Calculated properties

YGeSbTe4 (space group Pnma, #62), temperature: 900, bands: hse06, carriers: holes, doping: 19
functional: AMSET without the carriers' screening of phonons (r2SCAN's bands fitted to HSE06's, with spin-orbit coupling)
AMSET hole drift mobility at T = 900 K: 26 cm²/Vs
second-best-axis μp at 900 K computed with AMSET: 23 cm²/Vs
relative contribution of polar optical phonons to hole scattering in the pure crystal at 900 K: 94 %
hole POP scattering rate at 900 K (undoped crystal): 155.0 per ps
μh (p = 10¹⁹ cm⁻³, 900 K, AMSET): 25 cm²/Vs
AMSET electrical conductivity at 900 K for a hole concentration of 10¹⁹ cm⁻³: 44 S/cm

Bi2SeS2 (space group R-3m), temperature: 900, carriers: holes, doping: 19
functional: AMSET, without screening, in r2SCAN with spin-orbit coupling
AMSET hole drift mobility at T = 900 K: 3 cm²/Vs
AMSET thermopower at 900 K for 10¹⁹ cm⁻³ hole doping: -67 μV/K
AMSET power factor S²σ at optimal hole doping at 900 K: 16.1 μW/(cm K²)

ZrIBr (space group R3m, #160), temperature: 900, bands: hse06, carriers: holes, doping: 19
functional: AMSET without the carriers' screening of phonons (r2SCAN's bands fitted to HSE06's, with spin-orbit coupling)
AMSET hole drift mobility at T = 900 K: 135 cm²/Vs
second-best-axis μp at 900 K computed with AMSET: 202 cm²/Vs
relative contribution of polar optical phonons to hole scattering in the pure crystal at 900 K: 65 %
hole POP scattering rate at 900 K (undoped crystal): 12.1 per ps
μh (p = 10¹⁹ cm⁻³, 900 K, AMSET): 67 cm²/Vs
AMSET electrical conductivity at 900 K for a hole concentration of 10¹⁹ cm⁻³: 108 S/cm